DFT results

r2SCAN gives cleavage on the (10-10) plane of MoC (P-6m2) (WC-type structure, cut between atomic planes 1.68 Å apart, with C outermost on one side and Mo on the other) a traction (at a rigid opening of 0.15 Å) of 33.9 GPa, a traction (at a rigid opening of 0.3 Å) of 50.9 GPa, a traction (at a rigid opening of 0.45 Å) of 57.4 GPa, a traction (at a rigid opening of 0.53 Å) of 58.1 GPa, a traction (at a rigid opening of 0.6 Å) of 57.7 GPa and a traction (at a rigid opening of 0.8 Å) of 52.8 GPa.
r2SCAN predicts that brittle cleavage along a (111) sheet of Ta solutes occupying Rh lattice sites in Rh (#225) (Γ_Ta = 4.0 nm⁻² (1 per 4 primitive 2D cells), cell charge q = 0, cleaved between atomic planes spaced by 2.19 Å) (remark: r2SCAN probably overstates the clean faces' magnetism) has a traction (at a rigid opening of 2.2 Å) of 5.59 GPa.